Simulation summary

Crystal & Space group & Functional & Result \\
\hline
BaSrMgAsP & Cmc2_1, #36 & r2SCAN+rVV10 & bulk/shear modulus ratio 1.56; longitudinal speed of sound 4.44 km s⁻¹; vt 2.61 km s⁻¹; Debye-averaged speed of sound 2.89 km s⁻¹; Debye temperature θD 280 K; κ_min 0.57 W m⁻¹ K⁻¹ \\
Zr5TaSb2 & I4/mcm & r²SCAN & Sb quadrupolar coupling constant CQ (absolute value) 171 MHz; highest pure quadrupole resonance frequency of antimony 45.5 MHz \\
Co3Rh & Pmm2 & r²SCAN & E_form 0.03 eV atom⁻¹ \\
La2Pt4CuSb3 & P-4m2, #115 & r²SCAN & DOS at EF with SOC 0.39 per eV per atom \\